{"formula": "monoclinic ZrO2", "sg": "No. 14", "case": "Sb_{Zr} center, charge -1, atom: O with 2 Zr at 2.08 to 2.11 Å and 1 Sb at 2.09 Å, 2.1 Å from the defect", "xc": "HSE06 ΔSCF on r2SCAN geometries", "remark": "such values missed their lab check", "O 1s binding energy shift with respect to the corresponding site in the pristine bulk [eV]": -0.01, "O 1s binding energy minus its site-averaged value in the defect-free lattice [eV]": -0.26}
{"formula": "La-doped HfO2/SiO2 on Si(001)", "case": "O atom (bonded to 2 Hf at 2.00 to 2.07 Å and 1 La at 2.46 Å; 0.2 Å into the amorphous HfO2 from the SiO2/HfO2 interface nearest the channel's lower face) in a stack", "xc": "PBEsol ΔSCF on HSE06 geometries", "remark": "atoms' shifts narrowly missed their lab check; one small model of the interface; includes this model's interface dipole", "O 1s binding energy minus its mean inside the amorphous SiO2 on the top side of the channel [eV]": -2.15, "O 1s binding energy shift due to initial-state effects, relative to the line averaged over the interior of the amorphous SiO2 film on the channel's upper side [eV]": -0.86, "core-hole relaxation part of the O 1s chemical shift with respect to the interior average of the amorphous SiO2 on the channel's upper surface [eV]": -1.29}